When an O atom (bonded to 3 In and 1 Zn; 3.82 Å from the defect) at interstitial H (charge -1; as H on metal; nearest metals Zn at 1.6 Å, Zn at 1.8 Å, Ga at 2.6 Å, Zn at 2.7 Å and In at 3.2 Å) in amorphous InGaZnO4 is calculated with r2SCAN (remark: not checked against measurements; a learned potential made the glass; usually not the lowest form at this charge; without the cell's charged background, about 0.2 eV higher per unit of positive charge; with the core hole its sign may differ), the initial-state contribution to the O 1s binding energy shift from the average over O atoms in the defect-free film is 0.04 eV and the initial-state ΔBE(O 1s) vs. the same atom without the defect is -0.08 eV.